r2SCAN+rVV10 gives thallium zinc telluride (Tl2ZnTe4) in I-42d a ρ of 6.87 g/cm^3, a decomposition energy (negative if stable) of 52 meV atom⁻¹, an E_coh of 2.60 eV per atom and a DOS(EF) of 0.08 per eV per atom.